First-principles data

At the r2SCAN meta-GGA level, CaPdF6 (R-3) shows a density of 3.80 g/cm³, an energy above competing phases of -84 meV/atom and a cohesive energy of 3.96 eV/atom. In the lab, it shows a density of 3.81 g/cm³ (LiSbF6 type, X-ray).
At the HSE06 hybrid DFT level, potassium scandium oxide (KScO$_{2}$) (I$\bar{4}$2d) shows a calculated least direct gap of 5.27 eV.